Crystal	Symmetry	Case	Method	Formation energy of H⁺ at hydrogen's donor level [eV]
BiO5PbV	C2/m	hydrogen interstitial (H_i)	derived from HSE06, and from the study of a defect (r²SCAN, against HSE06's band edges, with one trapped carrier's self-interaction removed), and from the study of a defect (r²SCAN, against HSE06's band edges)	1.27
B5Na3O8S	P21/c	hydrogen interstitial (H_i)	derived from HSE06, and from the study of a defect (r²SCAN, against HSE06's band edges)	1.69
Sr2SnO4 (strontium orthostannate)	Cmce	hydrogen interstitial (H_i)	derived from HSE06, and from the study of a defect (r²SCAN, against HSE06's band edges)	1.83